Calculated properties

compound & symmetry & system & functional & result \\
\hline
ScIn3O6 & Pmn21 & - & PBEsol & E$_{f}$ -1.96 eV atom⁻¹ \\
CdIn$_{2}$O$_{6}$Zn$_{2}$ & R3m, no. 160 & (11$\bar{2}$0)-plane biaxial strain: +3%, cell clamped out of plane & HSE06 & average nearest-neighbor distance ⟨d$_{NN}$⟩ 2.080 Å; distance from oxygen to the closest atom in its first coordination shell 1.988 Å; longest O–neighbour distance in the first coordination sphere 2.252 Å \\